Calculated properties

Crystal, Symmetry, Case, Theory, DOS near E_F (about ±0.2 eV) [states/eV per atom]
CaPt2GaSn (100), P4/nmm, 8.5 Å thick, PBEsol, 0.532
Ni2HfSi, Pmma, -, PBEsol, 0.535